Calculated properties

1. 6-fold site of α-AlF<sub>3</sub>(01-12), top Al atom (originally bonded to 6 F) carrying 3 dmae (the surface has 3 F fewer; dmae = 2-dimethylaminoethoxide), cell area 1.92 nm²: r2SCAN+rVV10 (remark: a state may be metastable) Bader atomic charge of Al 2.63 e, total Bader charge of the ligands -2.39 e, Δz(Al), outward positive -0.21 Å, bond length from the Al atom to its nearest bonded surface atom 1.80 Å, CN of Al to the surface (remaining bonds, excluding ligands) 3
2. fluorinated α-Al2O3(0001), with 10.2 F per nm², top Al atom (originally bonded to 3 F and 3 O) carrying 2 acnac (the surface has 2 F fewer; acnac = 4-iminopent-2-en-2-olate), in a rebuilt form of the surface, 1.37 nm² cell: r2SCAN+rVV10 (remark: the surface has many rebuilt forms, and lower ones may exist) Bader atomic charge of Al 2.61 e, total Bader charge of the ligands -1.65 e, Δz(Al), outward positive 0.00 Å, bond length from the Al atom to its nearest bonded surface atom 1.73 Å, CN of Al to the surface (remaining bonds, excluding ligands) 4